[rev-vdW-DF2] CoO2, sheet, two layers, parallel, O over O: workfunction = 7.94 eV
[rSCAN] YInCl2, nanosheet, two layers, turned 180°, Cl over Y (remark: doubtful): workfunction = 4.65 eV
[rev-vdW-DF2] C, nanosheet, two layers, parallel, C over C (remark: doubtful): workfunction = 4.43 eV
[PBE+D3(BJ)] TaS2, nanosheet, two layers, parallel, S over S: workfunction = 5.92 eV
[LDA] PbGeSe2Te, sheet, two layers, turned 180°, Se over Se (remark: doubtful): workfunction = 6.07 eV
[LDA] B2CTe, nanosheet (remark: doubtful): workfunction = 3.22 eV
[rev-vdW-DF2] CoTe2, nanosheet, two layers, turned 180°, Te over Te: workfunction = 5.04 eV
[LDA] HfSTe, nanosheet, two layers, parallel, S over S (remark: doubtful): workfunction = 4.89 eV
[r2SCAN+D3(BJ)] Cd2PCl, nanosheet, two layers, turned 180°, Cd over Cl (remark: doubtful): workfunction = 4.52 eV
[LDA] Cr2S2Se, nanosheet, two layers, turned 180°, S over Cr: workfunction = 5.22 eV
[LDA] VS2, nanosheet, two layers, parallel, S over a hollow (remark: doubtful): workfunction = 6.29 eV
[r2SCAN+rVV10] FeBr2, nanosheet, two layers, parallel, Br over a deeper Br: workfunction = 5.26 eV
[r2SCAN] ZrTe2, nanosheet, two layers, turned 180°, Te over a deeper Te: workfunction = 4.94 eV
[LDA] ZrSeTe, nanosheet, two layers, parallel, Se over Se (remark: doubtful): workfunction = 5.12 eV
[RPBE+D3] SnTe2, nanosheet, two layers, parallel, Te over Te: workfunction = 5.04 eV
[rev-vdW-DF2] NbNI, nanosheet, two layers, parallel, I over Nb: workfunction = 3.80 eV
[LDA] GeGaSbTe4, nanosheet, two layers, parallel, Te over Te (remark: doubtful): workfunction = 5.11 eV
[PBE] PtSeTe, nanosheet, two layers, parallel, Te over Te (remark: doubtful): workfunction = 5.17 eV
[PBE+D3(BJ)] NbS2, sheet, two layers, parallel, S over a hollow: workfunction = 6.08 eV
[r2SCAN+rVV10] MoSTe, nanosheet, two layers, parallel, Te over Mo (remark: doubtful): workfunction = 6.02 eV
[PBE+D3(BJ)] ZrCl, sheet, two layers, turned 180°, Cl over Zr: workfunction = 3.84 eV
[LDA] TaSe2, sheet, two layers, turned 180°, Se over a hollow: workfunction = 5.69 eV
[revPBE] VSSe, nanosheet, two layers, parallel, Se over S (remark: doubtful): workfunction = 5.34 eV
[r2SCAN+D3(BJ)] SnSeTe, nanosheet, two layers, parallel, Te over Se (remark: doubtful): workfunction = 5.46 eV
[PW91] VTe2, sheet, two layers, parallel, Te over V: workfunction = 4.60 eV
[r2SCAN] FeI2, sheet, two layers, parallel, I over Fe: workfunction = 4.99 eV
[LDA] Pt3Se4Te2, sheet, two layers, parallel, Se over Te (remark: doubtful): workfunction = 5.54 eV
[rev-vdW-DF2] GaSb, nanosheet, two layers, turned 180°, Sb over Sb: workfunction = 4.52 eV
[PBE+D3(BJ)] Al2PbGeI2, sheet, two layers, parallel, I over Al (remark: doubtful): workfunction = 3.83 eV